Calculated properties

HSE06 gives Na2Sr(CO3)2 (R-3) a calculated lowest direct bandgap of 6.56 eV and a calculated energy gap including spin-orbit interaction of 6.14 eV.
r2SCAN predicts that AcZn3N3 (P63/m, #176) has a calculated lowest direct bandgap of 0.78 eV and a calculated energy gap including spin-orbit interaction of 0.79 eV.
r2SCAN+rVV10 gives KAcSeS (R3m, #160) a calculated lowest direct bandgap of 3.13 eV and a calculated energy gap including spin-orbit interaction of 2.82 eV.
HSE06 predicts that KGaF4 (Pnma, #62) has a calculated lowest direct bandgap of 8.02 eV and a calculated energy gap including spin-orbit interaction of 8.01 eV.
r2SCAN+rVV10 predicts that Cs2SeBr4 (I4/mmm) has a calculated lowest direct bandgap of 2.13 eV.
r2SCAN+U predicts that Ag2CrO2(PO4) (C2/m, #12) has a calculated lowest direct bandgap of 0.64 eV.
HSE06 predicts that Tl3LaSm2S6 (C2/m, #12) (remark: 4f levels left out) has a calculated lowest direct bandgap of 2.75 eV, a calculated energy gap including spin-orbit interaction of 2.34 eV and a calculated SOC-corrected minimum direct gap of 2.61 eV.
r2SCAN gives Ag2HgCl2F2 (C2/m) a calculated lowest direct bandgap of 1.05 eV and a calculated energy gap including spin-orbit interaction of 0.97 eV.
r2SCAN predicts that YAgOS (R-3m, #166) has a calculated lowest direct bandgap of 1.40 eV.
HSE06 predicts that Cs3LuAs2 (Ibam, #72) has a calculated lowest direct bandgap of 1.29 eV and a calculated energy gap including spin-orbit interaction of 1.29 eV.
r2SCAN+U gives perovskite HoCoO3 (remark: 4f levels left out) a calculated lowest direct bandgap of 1.97 eV.
HSE06 gives Tl2Cr2USe6 (C2/m, #12) a calculated lowest direct bandgap of 1.17 eV.